formula	symmetry	system	functional	remark	shortest Re–Re distance [Å]	minimum Re–Al nearest-neighbor distance [Å]	shortest Al–Al distance [Å]
orthorhombic Al6Re	Cmcm	random vacancies on the Re sublattice, concentration 43% on the rhenium sublattice, 6.1 per 100 sites overall	DFT-PBEsol	the perfect host distorts too	4.37	2.48	2.48